Simulation summary

Crystal & System & Method & Remark & Result \\
\hline
gadolinium-doped HfO2 in the polar Pca2_1 phase, Gd on 6.25% of cation sites with compensating V_O on 1.56% of O sites & (001) film, 0% biaxial strain, one Hf30Gd2O63 SQS & r2SCAN+rVV10 & - & effective coordination number of gadolinium 6.4; mean Gd bond length 2.290 Å; effective coordination number of hafnium 6.7; mean Hf bond length 2.129 Å; effective coordination number of oxygen 3.4; mean O bond length 2.134 Å \\
tetragonal (P42/nmc) Hf0.5Zr0.5O2 with Gd on 6.25% of the cation sites and compensating vacancies on 1.56% of the O sites & clamped to the polar phase's (111) plane at 0% biaxial strain, in its own lowest orientation, one quasi-random Hf15Zr15Gd2O63 cell & r2SCAN+rVV10 & the tetragonal cell is distorted, and is tetragonal only on average & effective coordination number of gadolinium 7.8; mean Gd bond length 2.361 Å; effective coordination number of hafnium 6.5; mean Hf bond length 2.126 Å; effective coordination number of zirconium 6.9; mean Zr bond length 2.160 Å \\
monoclinic (P21/c) ZrO2 with Gd on 6.25% of the cation sites and compensating vacancies on 1.56% of the O sites & clamped to the polar phase's (001) plane at -1% biaxial strain, in its own lowest orientation, one quasi-random Zr30Gd2O63 cell & r2SCAN+rVV10 & - & effective coordination number of gadolinium 6.8; mean Gd bond length 2.285 Å; effective coordination number of zirconium 6.5; mean Zr bond length 2.128 Å; effective coordination number of oxygen 3.4; mean O bond length 2.134 Å \\